Simulation summary

We ran HSE06 on Ba4Au7AlF32 [#1] and found that its calculated band gap is 4.45 eV.